Within LAK ΔSCF on r2SCAN geometries, a Hf atom (bonded to 7 O at 2.06 to 2.35 Å and 1 N at 2.68 Å; 2.7 Å into the monoclinic HfO2(010) from the electrode's outer plane) in a stack of metal-insulator-metal stack of monoclinic (010) HfO2 with (001) TiN electrodes (remark: atoms' shifts narrowly missed their lab check; one small model of the interface; the stack has a lower, rebuilt form; a final state screened by an electron from the metal, up to 1 eV under the poorly screened one; the oxide's binding energies are probably too high) is found to have a Hf 4f binding energy relative to gas-phase HfF4 (solid referenced to the Fermi level, gas to the vacuum level) of -7.60 eV.